| compound | symmetry | case | experimental value | method | calculated minimum direct band gap [eV] |
|---|---|---|---|---|---|
| cubic ZnS | - | (001) plane strained biaxially by -1% | ZnS (sphalerite, F-43m): band gap = 3.8 eV (p-type) | GW (G₀W₀@PBEsol) | 3.345 |
| AlGa3P4 | Amm2 | (001) plane strained biaxially by -1.5% | - | WC | 1.536 |
| TiSiC2 | P63mc | - | - | RPBE | 1.045 |
| InSc2N3 | P-3m1 | - | - | LDA | 2.018 |
| Sb2SeTe2 | - | sheet, +1% uniaxial strain along a shortest lattice vector | - | HSE06@PBE | 1.237 |
| Li3Te4VO12 | P1 | - | - | HSE06 | 3.045 |
| zinc-blende AlP | F-43m | +3.6% uniaxial strain along [110], other dimensions held | unstrained AlP (zincblende, F-43m): smallest direct gap = 3.63 eV (at zone centre, extrapolated to 0 K) | GW (G₀W₀@PBE) | 3.470 |
| CuTe2Cl | - | two-dimensional structure | - | revPBE+D3(BJ) | 1.120 |
| wurtzite BeO | - | (0001) biaxial strain, ε∥ = +1%, ε⊥ = 0 | unstrained BeO (P63mc): band gap = 10.6 eV | GW (G₀W₀@PBEsol) | 10.10 |
| ScLuO3 | P3m1 | - | - | PBE | 4.152 |
| Ge2CO6 | C222 | at a pressure of 7.5 GPa | - | GW (G₀W₀@PBE) | 6.324 |
| GeSiO4 | I-4 | - | - | PBE0@PBE | 7.636 |